DFT results

Calculations on YHfNi2As2 (No. 194) with r²SCAN yield a theoretical band gap of 0.00 eV. With r²SCAN, we obtain for La2MgSn9 (No. 123) a nearest neighbours (Mg–Sn) of 3.24 Å, a nearest neighbours (Sn–Sn) of 3.24 Å and a nearest neighbours (La–Sn) of 3.35 Å. Calculations on CsMn2P2 (I4/mmm) with r²SCAN yield a unscreened plasma energy of free electrons of 1.62 eV, a least unscreened plasma energy over polarisations of 0.57 eV, a sunlight absorbed by an opaque piece of 70 %, a daylight through a 10 nm film of 56 % and a mean interband ε2 from 800 to 2500 nm of 4.1. With r²SCAN, we obtain for Zr5Ga2Sb (No. 140) a unscreened plasma energy of free electrons of 2.56 eV, a least unscreened plasma energy over polarisations of 2.20 eV, a lowest plasmon of 16.59 eV, a sunlight absorbed by an opaque piece of 48 %, a daylight through a 10 nm film of 32 % and a width of hyperbolic range of 0.00 eV. With r²SCAN, we obtain for CoRhAl2 (P4/mmm) a volume of 12.3 Å³ per atom. With r2SCAN+U, we obtain for alpha-CrPO4-type SrCo2Fe(PO4)3 a bulk over shear modulus of 1.97, a longitudinal sound speed of 7.03 km/s, a transverse sound speed of 3.86 km/s, a mean sound speed of 4.31 km/s, a Debye temperature of 561 K and a minimum lattice thermal conductivity of 1.6 W/(m K). With r²SCAN, we obtain for HgCd5O6 (No. 12) an absorption of a small sphere in water (400 to 700 nm) of 7.4 μm²/μm³ and an absorption of a small sphere in water (700 to 1350 nm) of 0.88 μm²/μm³. Calculations on Ti2SnTaO8 (Cmmm) with r2SCAN+U yield a log moment slope with log volume of 0.36 and a hydrostatic bulk modulus of 226 GPa.